| Compound | Functional | Remark | Conduction band offset of the second layer with respect to the first layer [eV] |
|---|---|---|---|
| Na₀.₅Ag₀.₅NbO₃/NaTaO₃, pseudomorphic on SrTiO₃(001) | a dielectric-dependent hybrid + spin-orbit coupling | this method failed a lab check: barrier for electrons | 0.937 |